DFT results

* tetragonal SnAl7 in P4/mmm, in the unit cell of GaAl7: PET-OMAD-S (machine-learned potential) elastic modulus C44 37.79 GPa
* CuAlSSe in R3m, -1.5% biaxial strain in the (11-20) plane: PBEsol+D3(BJ) cell volume per atom 18.9 A^3/atom
* monoclinic RuNi3Ge3Si in Pm: SevenNet-0 (machine-learned potential) (remark: doubtful: it relaxed to a cell whose proportions differ from the given one's by over 8%) lowest zone-center optical phonon frequency (negative if imaginary) 83.81 cm^-1
* WMoS4 in Pmma, at 2 GPa: optB88-vdW m_h* (harmonic average over directions) 0.620 m_e
* stannite-type copper cadmium tin selenide: DFT (PBEsol) unit-cell edge length a 5.813 Å, c-axis lattice parameter 11.40 Å, density 5.810 g cm⁻³, average nearest-neighbor distance ⟨d_NN⟩ 2.451 Å; vs experiment: a = 5.834 Å (tetragonal), density = 5.77 g/cm³ (stannite, 298 K)
* tetragonal Li6O2ClBr in P4/mmm: GW (G0W0 from PBE) calculated minimum direct energy gap 6.734 eV
* monoclinic InGa2AlP4 in Pm, +1% [001] uniaxial strain: DFT (PBE) m_h* (harmonic average over directions) 0.262 m_e, strain energy 0.721 meV per atom, σ (uniaxial, tension positive) 1.156 GPa
* W4Mo in R-3m: EAM (force field) cell volume per atom 15.9 A^3/atom
* CoTiO2Br2, sheet: DFT (PBEsol) unit-cell edge length a 3.402 Å, b-axis lattice constant 3.766 Å, average nearest-neighbor distance ⟨d_NN⟩ 2.129 Å, thickness excluding van der Waals radii 5.402 Å, shortest Br–X distance (X in the first shell) 2.376 Å, distance from bromine to the furthest atom in its first coordination sphere 2.598 Å
* LiCuTi4S8 in F-43m, +1% uniaxial strain along [111]: PET-OMAD-S (machine-learned potential) strain energy 0.454 meV per atom, σ (uniaxial, tension positive) 0.838 GPa
* ZrNbN2 in P3m1: PET-OMAD-S (machine-learned potential) elastic modulus C44 185.8 GPa, VRH Poisson's ratio 0.288, longitudinal sound speed in the polycrystalline material 7.374 km/s, polycrystalline transverse sound velocity 4.026 km/s, Debye temperature Θ_D from the average sound velocity 599.0 K
* tetragonal Ru2Cu in P4/mmm: DFT (PBEsol) density 9.900 g cm⁻³, average nearest-neighbor distance ⟨d_NN⟩ 2.453 Å, unit-cell edge length a 4.223 Å, c-axis lattice parameter 2.499 Å, average distance from the Ru site to its 4 nearest neighbors 2.453 Å
* PbSnBi2 in P3m1, +0.75% biaxial strain in the (0001) plane: DFT (PBE) cell volume per atom 39.1 A^3/atom
* monoclinic TaNb3As2P2 in Cm, -2.4% [010] uniaxial strain, lateral dimensions fixed: PET-OMat-S (machine-learned potential) (remark: without LO-TO splitting) highest Γ-point phonon frequency 404 cm^-1
* monoclinic HfSnS2Se2 in Pm, +1% [001] uniaxial strain: PET-OMAD-S+D3(BJ) (machine-learned potential) cell volume per atom 22.3 A^3/atom
* tetragonal PdCo2 in I4/mcm: MACE-MPA-0 (machine-learned potential) enthalpy of formation 0.42 eV/atom
* orthorhombic HfSi3O8 in Fmm2, at 6 gigapascals: DFT (PBEsol) unit-cell edge length a 5.405 Å, b-axis lattice constant 12.77 Å, c-axis lattice parameter 13.44 Å, density 2.799 g cm⁻³, average nearest-neighbor distance ⟨d_NN⟩ 1.619 Å, shortest Si–X distance (X in the first shell) 1.590 Å
* tetragonal PtNiGeSi in P4mm: SevenNet-0 (machine-learned potential) cell volume per atom 14.1 A^3/atom
* trigonal ordered Sn0.25Si0.75C in P3m1, biaxially strained by +3% in the (0001) plane: DFT-LDA calculated minimum direct energy gap 2.616 eV
* rhombohedral Ta4OsFe2Ir in R-3m, -3.6% [0001] uniaxial strain: DFT (PBE) DOS within ~0.2 eV of E_F 0.820 states/eV per atom, spin polarization near E_F 28.46 %, maximum spin magnetic moment on a single atom 1.765 μB, strain energy 16.01 meV per atom, σ (uniaxial, tension positive) -9.659 GPa
* monoclinic AgCrMo3O8 in Cm: r2SCAN meta-GGA net spin moment 0.69 Bohr magnetons per atom
* cubic Cu3HgC in Pm-3m, biaxially strained by +2.4% in the (001) plane: r2SCAN meta-GGA DOS within ~0.2 eV of E_F 0.304 states/eV per atom
* monoclinic Pb3Zr2TiO9 in Pm, biaxially strained by +1.6% in the (010) plane: HSE06 hybrid DFT calculated minimum direct energy gap 4.186 eV
* orthorhombic NaBH4 (sodium tetrahydroborate) in Cmcm: PBE+D3(BJ) (remark: doubtful: the cell isn't fully relaxed) cell volume per atom 9.3 A^3/atom
* monoclinic LiCaHGeO4 in P2_1: PBE0@PBE calculated minimum direct energy gap 6.778 eV
* orthorhombic KLaHf2O6 in Amm2: DFT (PBEsol) m_e* 0.68 m_e
* trigonal HfSnO4 in P-3m1, biaxially strained by +2% in the (0001) plane: DFT-LDA cell volume per atom 13.2 A^3/atom
* rhombohedral HgZnSTe in R3m: revPBE+D3(BJ) (remark: without LO-TO splitting) highest Γ-point phonon frequency 297 cm^-1
* BiGaS3 in R3c, at 0.5 GPa: PET-OMAD-S (machine-learned potential) cell volume per atom 21.7 A^3/atom
* trigonal TaNb2CN2 in P3m1: DFT (PBE) enthalpy of formation -0.89 eV/atom
* beta-quartz germanium oxide, at 12 gigapascals: DFT (PBE) m_h* (harmonic average over directions) 2.541 m_e
* tetragonal ScGaB2N4 in P-42m, +1.6% [110] uniaxial strain, lateral dimensions fixed: r2SCANh calculated minimum direct energy gap 3.719 eV